Q: What does r2SCAN+rVV10 give for melt-quenched amorphous arsenic-antimony-selenium (14 at.% As, 16 at.% Sb and 70 at.% Se) (remark: a learned potential made the glass; this method failed its lab check; its conductivities tend to be low)?
A: The thermal conductivity (Allen-Feldman, 100 K) is 0.134 W/mK, the thermal conductivity (Allen-Feldman, 150 K) is 0.140 W/mK, the thermal conductivity (Allen-Feldman, 200 K) is 0.143 W/mK, the thermal conductivity (Allen-Feldman, 250 K) is 0.144 W/mK, the thermal conductivity (Allen-Feldman, 400 K) is 0.146 W/mK and the thermal conductivity (Allen-Feldman, 500 K) is 0.146 W/mK.

Q: What does r2SCAN+rVV10 give for melt-quenched amorphous Al38Si4.2O42.1N15.6 (remark: a learned potential made the glass)?
A: The κ_min (Cahill-Pohl, 300 K) is 1.5 W/mK, the glass-limit thermal conductivity from Cahill's formula for T ≫ ΘD is 2.0 W/mK, the longitudinal wave velocity is 8.43 km/s and the shear sound velocity is 4.76 km/s.

Q: What does r2SCAN give for melt-quenched amorphous Si-Ba-B-O (cation ratio Si:Ba:B = 52:30:18) (remark: a learned potential made the glass)?
A: The ε(0) is 7.386.

Q: What does r2SCAN give for melt-quenched amorphous B-Si-Al-Ti-O (cation ratio B:Si:Al:Ti = 40:24:23:13) (remark: a learned potential made the glass)?
A: The ε(0) is 5.783.